{"formula": "β-silicon nitride", "case": "magnesium-carbon pair (Mg_Si–C_Si), charge -2, C1 symmetry, atom: the defect's C, with 3 N as neighbours", "xc": "DFT-r2SCAN", "remark": "further local modes may be missing", "single-atom spring constant k_max along the stiffest direction with all other atoms clamped [eV/Å²]": 61.9, "self-force constant along the middle principal axis with the rest of the lattice frozen [eV/Å²]": 44.9, "self-force constant along the softest principal axis with the rest of the lattice frozen [eV/Å²]": 15.0}
{"formula": "a-Al2SiO5", "case": "reaction Si-O + HF → Si-F + H-O of one molecule with one Si-O bond, scission of one typical 1.7 Å bond, first shell of attacked Si: 4 O, of departing O: 2 Si + 1 Al, O-centered angles involving this bond 92° and 139°", "xc": "r2SCAN on r2SCAN+rVV10 geometries", "remark": "not checked against measurements; a learned potential made the glass; other bonds change too; the search is unsure in glasses with a metal; includes a lasting rearrangement of the glass", "reactant complex energy with respect to the isolated molecule and the empty glass [eV]": -0.17}
{"formula": "thermal ALD of W on W(110) from WCl6, then O2", "case": "doses: 10 Pa for 2 s then 100 Pa for 10 s, with 5 s purges", "xc": "a mean-field microkinetic model on RPBE//rev-vdW-DF2 (worse than guessing on published processes)", "remark": "this model missed its lab check; saturation is unsure, as dense layers rebuild the surface; no growth of W, with solid W17O47 favoured; that may be false, as this functional puts deposition too far uphill", "net W deposition per ALD cycle at 300 °C [atoms/nm²]": 0.00}
{"formula": "Ta-doped t-ZrO2 (P42/nmc) with 12.5% of cation sites substituted and 3.12% of cation sites vacant for charge compensation", "case": "fully relaxed, single Zr27Ta4O64 SQS", "xc": "DFT-PBEsol", "remark": "the same calculation in r2SCAN+rVV10 missed its lab check; the tetragonal cell is distorted, and is tetragonal only on average; the atoms moved further after the cell was relaxed, which leaves some stress", "tr(ε^S)/3 (static, relative)": 39.2, "lowest principal low-frequency permittivity at constant strain, electronic plus ionic": 23.6, "ε_2^S (static, ε_1^S ≤ ε_2^S ≤ ε_3^S, principal values)": 41.6, "greatest principal value of the static relative permittivity tensor at zero strain change": 52.3}
{"formula": "bare Co(0001)", "case": "Cl atom (bonded to 3 Co of the surface; one of 3 alike) of reacted Si2Cl6 (split into Cl3Si2 (on Co) and 3 × Cl (on Co)), coverage 1.19 per nm²", "xc": "r2SCAN+rVV10", "remark": "other products may be lower", "minimum Cl–Co bond distance to the substrate [Å]": 2.26, "d_max(Cl–Co_surf) [Å]": 2.50, "height z (z = 0 at the top heavy atom of the adsorbate-free surface) [Å]": 2.0}
{"formula": "freestanding (100)-oriented monoclinic ZrO2 (P21/c) thin film with a thickness of 12 cation layers", "case": "zero adsorbate coverage", "xc": "one-shot HSE06 on r2SCAN+rVV10 orbitals and geometries", "remark": "not checked against measurements; the k-mesh can miss a band edge", "E_vac − E_CBM(bulk) averaged over both faces [eV]": 3.19}
{"formula": "wurtzite AlN(0001) film sandwiched between Ti-terminated TiN(111) electrodes under short-circuit conditions", "case": "monodomain ferroelectric 10 cation layers thick, rocksalt-structured TiN strained to be commensurate with it, sharp interfaces", "xc": "HSE06 band edges on the r2SCAN+rVV10 line-up", "remark": "this method missed its lab check; sensitive to spin", "electron Schottky barrier height with polarization pointing away from the interface [eV]": 2.20, "electron barrier height for polarization directed toward the interface [eV]": 2.61, "Schottky barrier for holes Φ_Bp (P away from the contact) [eV]": 3.48, "depth of the valence-band maximum below the electrode Fermi level (P toward the interface) [eV]": 3.07}
{"formula": "surface pair a-Si3N4 (NH2 at 4.3 nm⁻², NH at 4.3 nm⁻²) versus a-SiO2 (OH at 4.1 nm⁻²)", "case": "initial uptake of HfI4 with no inhibitor, at 10 Pa precursor", "xc": "transition-state theory on HSE06-D3(BJ)//r2SCAN+rVV10 (no better than guessing on published processes)", "remark": "r2SCAN+rVV10 missed its lab check on sticking probabilities; first steps on ideal surfaces, not a film's selectivity; one patch of a glass that a learned potential made; the reference surface relaxed to a lower form; the slab has a lower form; this approach missed its lab check on selectivity; uptake on Si3N4 may be too high", "log10 of the uptake rate ratio of Si3N4 to SiO2 at 150 °C": 0.0, "log10 of the uptake rate ratio of Si3N4 to SiO2 at 250 °C": 0.0, "log10 of the uptake rate ratio of Si3N4 to SiO2 at 350 °C": 0.0}
{"formula": "low-cristobalite SiO2(101) carrying 4.9 single silanol (≡Si–OH) sites per nm²", "case": "etch step (*O)3TiF + H2O(g) → (*O)2TiF(OH)···*OH (H2O adding across the Ti-O back bond; Ti in place of the reacting Si atom), cell area 1.63 nm²", "xc": "HSE06-D3(BJ)//r2SCAN+rVV10 with a ωB97M-V cluster correction", "remark": "not checked against measurements", "adsorption energy E_ads before reaction (negative = exothermic) [eV]": -0.64, "reaction energy from separated reactants to product [eV]": -0.13}
{"formula": "vacant Zr site on the Si–Zr-terminated (001) surface of ZrSi2 in the C49 structure", "case": "unreconstructed surface", "xc": "DFT-r2SCAN", "remark": "not checked against measurements; its lowest form is Si vacancy plus Si on Zr's site; a lower path may exist; a lower form of the defect may exist; may not be converged with the cell's size; this ideal face wouldn't be stable in equilibrium", "ν_imag at the saddle point (magnitude), along [100] [THz]": 2.7}
{"formula": "freestanding (-111)-oriented monoclinic Hf0.5Zr0.5O2 (P21/c) thin film with a thickness of 5 cation layers", "case": "Hf and Zr alternating plane by plane, 1 surface O swapped for 2 F apiece on each side of a cell of area 44 Å²", "xc": "one-shot HSE06 on r2SCAN+rVV10 orbitals and geometries", "remark": "this method missed its lab check; the k-mesh can miss a band edge", "ionisation potential from the bulk valence band maximum at the higher-vacuum-level face [eV]": 8.14, "depth of the bulk valence band maximum below the lower of the two surface vacuum levels [eV]": 8.06}
{"formula": "gas-phase reaction Fe(acac)3 + HF → FeF(acac)2 + Hacac", "case": "acac: acetylacetonato", "xc": "ωB97M(2)//ωB97M-V", "remark": "not checked against measurements; a ground state's spin is unsure; the barrier from the reactants' complex may be much higher", "one-step barrier height in enthalpy at 298 K with respect to the free reactants [kJ mol⁻¹]": 37.5}
{"formula": "gaseous SbFBr2⁻", "case": "doublet, anion of: dibromofluoroantimony", "xc": "ωB97X-D3(BJ)", "Hirshfeld charge of the antimony atom [e]": 0.23, "Hirshfeld charge of the fluorine atom [e]": -0.29, "Hirshfeld charge on each Br atom [e]": -0.47, "Hirshfeld spin density on Sb": 0.84, "Hirshfeld spin density on F": 0.05, "spin population (Hirshfeld) of each bromine atom": 0.06}
{"formula": "zirconium trialuminide", "sg": "#139", "case": "cobalt dopant on a zirconium site, D0₂₃ structure", "xc": "RPBE", "remark": "not checked against measurements; it's magnetic in only some functionals", "defect formation energy relative to the lowest-energy Co site at the Al-rich limit where a native defect becomes spontaneous [eV]": 0.00, "defect formation energy relative to the lowest-energy Co site at the Zr-rich limit where a native defect becomes spontaneous [eV]": 2.33, "formation energy above that of the most favorable Co site, for chemical potentials at the middle of their allowed range [eV]": 0.70}
{"formula": "fcc copper(111) / fcc aluminum(111)", "case": "stacking from bottom to top, 9:7 coincidence cell, strain ≤ 0.7%, close-packed rows rotated by 19° from one crystal to the next", "xc": "RPBE", "remark": "the same calculation in r2SCAN missed its lab check; an idealized interface", "W_ad (Al on Cu) [J m⁻²]": 1.96}
{"formula": "amorphous 1:3:2 indium-gallium-zinc oxide", "case": "O atom (bonded to 1 In, 1 Ga and 1 Zn; 3.52 Å from the defect) at interstitial H (charge -1; as a hydroxyl; nearest metals Ga at 2.4 Å, Ga at 2.5 Å, Zn at 2.6 Å, Zn at 2.7 Å and In at 2.8 Å)", "xc": "DFT-r2SCAN", "remark": "not checked against measurements; a learned potential made the glass; metals trap two of the electrons, and in HSE06 such forms are almost never as stable as charge +1; without the cell's charged background, about 0.2 eV higher per unit of positive charge; with the core hole its sign may differ", "initial-state ΔBE(O 1s) vs. the O mean in the defect-free film [eV]": -0.61, "initial-state oxygen 1s core-electron binding energy minus that of the same atom without the defect [eV]": -0.63}
{"formula": "reaction SiH2(OH)-Si(OH)3 + OH⁻ (Si-Si cleavage, aqueous, Si cluster model)", "case": "plus 3 explicit H2O, etchant conc. 1 M, proceeding associatively", "xc": "PBE0-D3(BJ)/SMD//B3LYP-D4", "remark": "this method missed its lab check", "Gibbs free energy of the reactant complex relative to the separated reactants at 25 °C [kJ mol⁻¹]": -21.7, "relative Gibbs free energy of TS1 (Si-O bond forming and 2 H transfers, 25 °C, separated reactants set to zero) [kJ mol⁻¹]": 11.0, "Gibbs free energy of the first intermediate (adduct) relative to the separated reactants at 25 °C [kJ mol⁻¹]": 5.0, "ΔG(TS2, Si–Si cleavage) vs. separated reactants at 25 °C [kJ mol⁻¹]": 40.7, "G_rel of intermediate 2 after bond scission and attachment of a new group to the center (25 °C, reference: separated reactants) [kJ mol⁻¹]": 10.2, "G_rel of the 3rd TS (H transfer, T = 25 °C, zero at separated reactants) [kJ mol⁻¹]": 9.7}
{"formula": "otherwise H-covered Si(111)", "case": "reaction GeH4(g) → GeH3* + H* (dissociative adsorption) at two neighbouring top atoms (bare Si and bare Si), 1.15 nm² cell", "xc": "r2SCAN+rVV10", "TS distance between the Ge and Si atoms that become bonded [Å]": 3.44, "TS distance between the H and Si atoms that become bonded [Å]": 1.76, "TS bond length of the Ge–H bond that is cleaved [Å]": 1.69, "lower bound on the magnitude of the imaginary frequency at the transition state [cm^-1]": 60}
{"formula": "Al(CH3)2Cl adsorbed on Al-terminated θ-CuAl2(001) precovered with 8.2 Cl per nm²", "case": "1.46 nm² cell", "xc": "rev-vdW-DF2", "remark": "the surface itself rearranges", "r(Al–C) within the adsorbate [Å]": 1.95, "r(Al–Cl) within the adsorbate [Å]": 2.14}
{"formula": "rutile-type TiO2 with 1 Gd and 1 Ta substituted on the Ti sublattice per 8-formula-unit cell", "case": "T = 0 K, single domain, strain fixed at the zero-stress geometry, most favorable configuration found, SG Cm, ideal rutile cell axes, a ≤ b", "xc": "DFT-PBEsol", "remark": "the same calculation in r2SCAN+rVV10 missed its lab check; a very soft mode makes the permittivity uncertain along one axis; the cell is polar, so this may be a frozen ferroelectric's response; its symmetry isn't settled; undoped rutile TiO2 comes out much too soft", "smallest principal component of the static permittivity tensor": 57.0, "median eigenvalue of the static permittivity tensor ε_s": 96.3, "lower bound on the highest principal static permittivity": 150}
{"formula": "reaction of NH3 with SiCl(SiH3)3 in water to give HCl and Si(NH2)(SiH3)3", "case": "1 molar in pure water, molecules treated as undissociated, explicit solvent omitted", "xc": "ωB97M-V/SMD//B3LYP-D4", "remark": "checked against only a few measurements", "Gibbs free energy change for the reaction at 25 °C [kJ mol⁻¹]": 57.0, "electronic energy of reaction [kJ mol⁻¹]": 62.2}
{"formula": "cubic indium(III) oxide", "case": "fluorine-fluorine pair (F_i–F_O), charge +1, spin 1/2, about C1 symmetry, nucleus: F with 3 In at 2.12 to 2.28 Å and 1 F at 2.41 Å, part of the defect, 4.31 Å from the atom with the most spin", "xc": "DFT-HSE06", "remark": "in a test radical the isotropic part was over 25% off the all-electron value", "¹⁹F principal hyperfine coupling constant (smallest in magnitude) [MHz]": 0.58, "¹⁹F hyperfine A-tensor eigenvalue with the second-largest absolute value [MHz]": -2.87, "largest-magnitude principal value of the ¹⁹F hyperfine tensor [MHz]": -3.48, "core contribution to the ¹⁹F Fermi-contact hyperfine coupling [MHz]": -0.55}
{"formula": "5-layer WS2 with AbA BcB AbA BaB AbA stacking", "case": "site order: bottom to top, uppercase = anion", "xc": "rev-vdW-DF2", "remark": "not checked against measurements", "lattice parameter fixed to that of the isolated monolayer [Å]": 3.170, "interlayer E_bind (per interface) [meV/Å^2]": 22.71, "ΔV (top vacuum − bottom vacuum) [mV]": 0.1, "out-of-plane polarization P_2D (positive upward) [pC/m]": 0.001}
{"formula": "O interstitial in amorphous Ga2O3", "xc": "DFT-HSE06", "remark": "a learned potential made the glass; not checked against measurements, and a related check on crystals missed", "σ[ε(0/-2)], site-to-site [eV]": 0.20, "SD over sites of the (0/-2) CTL above the VBM [eV]": 0.24}
{"formula": "a-InGaZnO4 (low density, 5.24 g/cc)", "case": "O atom (bonded to 1 In, 1 Ga and 1 Zn at 1.83 to 2.07 Å), pristine structure from quench run 7", "xc": "DFT-r2SCAN", "remark": "such values missed their lab check; a learned potential made the glass", "¹⁷O quadrupolar coupling constant C_Q [MHz]": 5.83, "asymmetry parameter of the nuclear quadrupole interaction": 0.04}
{"formula": "a 3-atom Al cluster on bare θ-TaN(0001), ending in Ta", "case": "lowest heaped or upright form", "xc": "DFT-PBEsol", "closest Al···Al contact within the cluster [Å]": 2.61, "nearest-neighbor distance to a surface Ta atom [Å]": 2.59, "Σq_Bader over the cluster atoms [e]": 0.40, "Hirshfeld-partitioned net spin moment on the supported cluster [μB]": 0.0, "cluster–support adhesion energy, E_adh (gas-phase cluster fixed in the adsorbed geometry as reference, positive for binding) [eV]": 6.51}
{"formula": "single Rh adatom at a B-type step on Rh(111) with 50% Al in the edge row, at every other site", "xc": "transition-state theory on r2SCAN+rVV10 with PBEsol's prefactor", "remark": "this method missed its lab check on barriers; the adatom is metastable, as it's lower once it enters or rearranges the surface; the slab's magnetism may be an artefact; the added element's arrangement is assumed", "hop frequency per pathway on the terrace at 25 °C [s⁻¹]": 2.1e+09, "hop frequency per pathway on the terrace at 100 °C [s⁻¹]": 8.6e+09, "hop frequency per pathway on the terrace at 250 °C [s⁻¹]": 4.2e+10, "hop frequency per pathway on the terrace at 400 °C [s⁻¹]": 1e+11}
{"formula": "one Y atom on free-standing monolayer 1H-MoSe2 with one Se vacancy in the upper face", "xc": "rev-vdW-DF2 on r2SCAN+rVV10 geometries", "remark": "the same calculation in r2SCAN+rVV10 missed its lab check", "adsorption energy at the most stable site, relative to the isolated atom (positive = bound) [eV]": 5.51, "saddle-point energy for permeation relative to the free atom [eV]": -0.67, "lowest-energy-site energy with respect to an adatom on the pristine monolayer [eV]": -3.47, "transition-state energy of through-layer migration, adatom on the pristine layer as reference [eV]": 1.37}
{"formula": "H-covered 3C-SiC(001)-2×1", "case": "band of the Si-H stretch of SiH bonded to two C and Si (2 modes per cell) at the reacting site before the step CH3(g) + H* → CH4(g) (at a surface Si atom), 1.5 nm² surface cell", "xc": "r2SCAN+rVV10", "position of the band's lowest-lying mode in the harmonic approximation [cm^-1]": 2189, "harmonic frequency ω of the band's highest-frequency mode [cm^-1]": 2209, "harmonic wavenumber ν̃ probed by a surface-normal electric field [cm^-1]": 2209, "ω_harm (E ∥ surface) [cm^-1]": 2189}
{"formula": "pristine Ru(0001)", "case": "MoCl5 adsorbed on a full inhibitor layer of ethanol (bound by EtOH → C2H5O* + ½ H2; 5.7 per nm²), less one molecule per cell,, surface cell area 1.57 nm², p = 10 Pa", "xc": "transition-state theory on r2SCAN+rVV10", "remark": "not checked against measurements; the inhibitors move aside, over an unknown barrier; with estimated vibrations", "log10 of the equilibrium fractional coverage of the molecular (non-dissociated) precursor state at 400 °C, ignoring its reactions": 0.0}
{"formula": "wurtzite Al0.67Sc0.33N(0001) film sandwiched between Ti-terminated TiN(111) electrodes under short-circuit conditions", "case": "8 cation planes thick, ordered alloy with zigzag chains of the rarer cation, rock-salt TiN strained to fit the film, abrupt single-domain model, with 2/3 N added for each outermost cation at its top interface, polarized away from the top interface, planes counted from the interface that the polarization points away from", "xc": "r2SCAN+rVV10", "remark": "not checked against measurements; the electrode is strained by up to 5.6%; an electrode reconstructed", "LDOS at E_F (cation plane 7) [per eV per cation]": 0.011, "LDOS at E_F (cation plane 8) [per eV per cation]": 0.042}
{"formula": "amorphous TiO2 with 4.1 OH per nm²", "case": "reaction O-H* + MoOCl4 → O-MoOCl3* + HCl, 1.46 nm² cell, gas at 10 Pa", "xc": "transition-state theory on r2SCAN+rVV10", "remark": "not checked against measurements; one patch of a glass that a learned potential made; with estimated vibrations", "k_B T² d ln k_des/dT for the gaseous product at 250 °C [eV]": 0.43, "log10 A (s⁻¹) for desorption of the gaseous product at 250 °C": 15.9, "decadic logarithm of the rate constant for release of the gaseous product from the surface in s⁻¹ at 250 °C": 11.8}